optB88-vdW//r2SCAN+rVV10 run on a-SiO₂ with 4.1 F/nm², reaction F* + Hf(MeCp)2Me(OMe) → OMe* + Hf(MeCp)2MeF (Hf(MeCp)2Me(OMe) = methoxo(methyl)bis(methylcyclopentadienyl)hafnium), 1.45 nm² cell (remark: not checked against measurements; one patch of a glass that a learned potential made; the slab has a lower form) finished: energy change of reaction from isolated reactants to adsorbed products = -1.10 eV, reaction energy between isolated reactants and isolated products = -0.26 eV, ΔE_des (gaseous product) = 0.84 eV
RPBE//r2SCAN+rVV10 run on NiSi(010) (bare, space group Pnma, shortest axis b), reaction HfCp(NMe2)3 → Hf(C5H5)(NMe2)2* + NMe2* (with further changes of bonds; HfCp(NMe2)3 = (cyclopentadienyl)tris(dimethylamido)hafnium), 1.13 nm² cell (remark: not checked against measurements; other bonds change too; the slab has a lower form) finished: energy change of reaction from isolated reactants to adsorbed products = 1.75 eV